1. In$_{6}$NP$_{2}$As$_{3}$ (space group P3m1): MACE-MPA-0 (machine-learned potential) G$_{H}$ 22.49 GPa, E$_{VRH}$ 60.15 GPa, elastic tensor component C$_{11}$ 91.16 GPa, elastic tensor component C$_{12}$ 55.36 GPa, elastic tensor component C$_{13}$ 37.13 GPa, elastic tensor component C$_{33}$ 112.9 GPa
2. InSbSe$_{3}$ (space group R3m): MACE-MPA-0+D3(BJ) (machine-learned potential) elastic tensor component C$_{44}$ 11.79 GPa, ν$_{VRH}$ 0.337